Computed values

Compound, Symmetry, System, Theory, Formation enthalpy [eV]
SrHfAsN, "P4/nmm, tetragonal", "neutral N vacancy, nitrogen chemical potential at its upper limit", DFT (r2SCAN), 4.01
Li6WN4, P42/nmc, "neutral N vacancy, N-rich", DFT (r2SCAN), 4.24
CuAlGeSiP4, "Pc, monoclinic", "neutral Cu vacancy, copper chemical potential at its upper limit", DFT (r2SCAN), 1.65
SrLa5Al8Th2O24, "P-4m2, tetragonal", "neutral O vacancy, oxygen chemical potential at its upper limit", DFT (r2SCAN), 6.73
Rb3Ac2AuS4, R-3m, "neutral S vacancy, S-rich", DFT (r2SCAN), 5.16
wurtz-stannite Cu2MgSiSe4, -, "neutral Se vacancy, selenium chemical potential at its upper limit", hybrid DFT (HSE06), 2.87
Ba-Sn-Bi compound BaSn2Bi, "R-3m, rhombohedral", "neutral Bi vacancy, bismuth chemical potential at its upper limit", r²SCAN+rVV10, 0.50
Sr8CuNiFe2Ge4O24, "P4mm, tetragonal", "neutral O vacancy, oxygen chemical potential at its upper limit", DFT (r2SCAN), -0.05
ordered Mg0.5Zn0.5S, "Pna21, orthorhombic", "neutral Zn vacancy, zinc chemical potential at its upper limit", DFT (r2SCAN), 5.18
ordered Ba1.5Sr1.5BiN, "P63/mmc, hexagonal", "neutral Ba vacancy, barium chemical potential at its upper limit", r²SCAN+rVV10, 2.98
Li4Ag11Al, I4/mmm, "neutral Li vacancy, Li-rich", DFT (r2SCAN), 1.26
In3Se4, R-3m, "neutral In vacancy, In-rich", r²SCAN+rVV10, 0.37
potassium cadmium telluride K2CdTe2, "Ibam, orthorhombic", "neutral Te vacancy, tellurium chemical potential at its upper limit", r²SCAN+rVV10, 2.61
Cd2Zn2PSeSBr, "P2221, orthorhombic", "neutral Cd vacancy, cadmium chemical potential at its upper limit", DFT (r2SCAN), 2.32
Y2Ge2O7, "C2/m, monoclinic", "neutral O vacancy, oxygen chemical potential at its upper limit", DFT (r2SCAN), 3.67
Al2GeTe2, P-3m1, "neutral Te vacancy, Te-rich", r²SCAN+rVV10, 3.19
Sr7Mg2Sb2Te6, "P-3m1, trigonal", "neutral Te vacancy, tellurium chemical potential at its upper limit", r²SCAN+rVV10, 4.75
Mg5Tl2In12Si5As4P20, "I-42m, tetragonal", "neutral Mg vacancy, magnesium chemical potential at its upper limit", DFT (r2SCAN), 4.20
W-Ni-Ru compound W2NiRu, "Cmcm, orthorhombic", "neutral Ni vacancy, nickel chemical potential at its upper limit", DFT (r2SCAN), 2.82
Zr2AlN, Cmcm, "neutral N vacancy, N-rich", DFT (r2SCAN), 3.62
Hf3GeN2, P63/mmc, "neutral N vacancy, N-rich", DFT (r2SCAN), 3.57
Hf-Ag-Hg compound Hf4AgHg, "P4/mmm, tetragonal", "neutral Hg vacancy, mercury chemical potential at its upper limit", r²SCAN+rVV10, 1.60
B13C3N12, P-3m1, "neutral N vacancy, N-rich", DFT (r2SCAN), 6.41
BiAl(BO3)2, "R-3, rhombohedral", "neutral O vacancy, oxygen chemical potential at its upper limit", DFT (r2SCAN), 6.06
inverse Heusler Mn2NiAl, -, "neutral Mn vacancy, manganese chemical potential at its upper limit", DFT (r2SCAN), 0.21
barium aluminum selenide Ba2AlSe3, "R-3c, rhombohedral", "neutral Se vacancy, selenium chemical potential at its upper limit", r²SCAN+rVV10, 3.59
gallium aluminum selenide GaAl2Se3, "C2/m, monoclinic", "neutral Se vacancy, selenium chemical potential at its upper limit", r²SCAN+D4, 3.10
Cu2GaAlSe2S2, C2, "neutral Se vacancy, Se-rich", DFT (r2SCAN), 3.08
zirconium tantalum nitride ZrTa2N, "P4/nmm, tetragonal", "neutral N vacancy, nitrogen chemical potential at its upper limit", DFT (r2SCAN), 3.81
Rb12Sc3In11O26, R3, "neutral In vacancy, In-rich", DFT (r2SCAN), 0.35
thorium tantalum molybdenum oxide ThTaMoO6, "P21/c, monoclinic", "neutral Mo vacancy, molybdenum chemical potential at its upper limit", r²SCAN+U+rVV10, 3.95
scandium vanadium carbide Sc2V2C3, "C2/m, monoclinic", "neutral C vacancy, carbon chemical potential at its upper limit", DFT (r2SCAN), 1.85